## cubic TiAuAl (space group F-43m, cubic)
LAK results
mean electron mass: 0.86 electron masses

## monoclinic Na2AcLuSe4 (space group P2/m, monoclinic)
mTASK results
mean electron mass: 0.54 electron masses

## MgHgS2 (space group P3m1)
GLLB-SC results
mean electron mass: 0.17 electron masses

## MgLa2SiO6 (space group R-3)
DFT (r2SCAN) results
mean electron mass: 0.89 electron masses

## CsY2TlSe4 (space group P-6m2)
optB88-vdW results
mean electron mass: 0.69 electron masses

## monoclinic Ag3In2GaO6 (space group C2/m, monoclinic)
r2SCAN+D4 results
mean electron mass: 0.32 electron masses

## monoclinic SnSi2Ge3N8 (space group Pm, monoclinic)
DFT (r2SCAN) results
mean electron mass: 0.31 electron masses

## monoclinic Ag2In2Te3Se (space group C2, monoclinic)
DFT (r2SCAN) results
mean electron mass: 0.06 electron masses

## monoclinic MgCd2HgS4 (space group Pm, monoclinic)
MS-PBEl results
mean electron mass: 0.18 electron masses

## trigonal Mg2Hg3Zn3Te8 (space group P3m1, trigonal)
hybrid DFT (HSE06) results
mean electron mass: 0.09 electron masses

## rhombohedral Rb2BaSnI6 (space group R3, rhombohedral)
DFT (r2SCAN) results
mean electron mass: 0.74 electron masses

## orthorhombic MgSnPAs (space group I212121, orthorhombic)
DFT (LDA) results
mean electron mass: 0.09 electron masses

## BeHgZnTe3 (space group Imm2)
DFT (r2SCAN) results
mean electron mass: 0.11 electron masses

## tetragonal In2GaAlSb4 (space group I-4, tetragonal)
MGGAC results
mean electron mass: 0.17 electron masses

## KNaAg2Te2 (space group P-3m1)
DFT (r2SCAN) results
mean electron mass: 0.11 electron masses

## cubic Al8P7As (space group F-43m, cubic)
DFT (PBEsol) results
mean electron mass: 0.30 electron masses

## tetragonal AgBiF4 (space group I41/amd, tetragonal)
PBEsol+D3 results
mean electron mass: 1.04 electron masses

## orthorhombic K2PtO2 (space group Cmc21, orthorhombic)
DFT (PBEsol) results
remark: doubtful
mean electron mass: 1.79 electron masses

## cubic MgTiRhIn (space group F-43m, cubic)
DFT (PBEsol) results
mean electron mass: 1.21 electron masses

## cubic Rb2AuI (space group Fm-3m, cubic)
rSCAN results
mean electron mass: 0.49 electron masses

## In3Al3P2As4 (space group P3m1)
rMS-RPBEl results
mean electron mass: 0.07 electron masses

## Sr2SbSnP (space group P21/m)
DFT (PBEsol) results
mean electron mass: 0.17 electron masses

## monoclinic Be2CdSe3 (space group Cc, monoclinic)
DFT (PBEsol) results
mean electron mass: 0.19 electron masses

## Cd2Zn3SSe4 (space group R3m)
DFT (r2SCAN) results
mean electron mass: 0.12 electron masses

## rhombohedral Ga4B3As7 (space group R3m, rhombohedral)
DFT (LDA) results
remark: doubtful: the gap is so narrow that the bands may be inverted
mean electron mass: 0.11 electron masses

## tetragonal PoGa2S4 (space group I4/m, tetragonal)
DFT (r2SCAN) results
mean electron mass: 0.39 electron masses

## LiAlSe2 (space group R-3m)
DFT (r2SCAN) results
mean electron mass: 0.42 electron masses

## La2SH4 (space group R-3m)
DFT (LDA) results
mean electron mass: 0.63 electron masses

## monoclinic SrRuCdH6 (space group Cm, monoclinic)
DFT (PBEsol) results
remark: doubtful: it relaxed to a cell whose proportions differ from the given one's by over 8%
mean electron mass: 0.75 electron masses

## tetragonal CaTiV2O8 (space group I-4m2, tetragonal)
DFT (PBEsol) results
mean electron mass: 1.03 electron masses

## trigonal Mg2CdZn3S6 (space group P3m1, trigonal)
N12 results
mean electron mass: 0.26 electron masses

## cubic Cu3AgBr4 (space group P-43m, cubic)
GFN1-xTB (tight binding) results
mean electron mass: 0.43 electron masses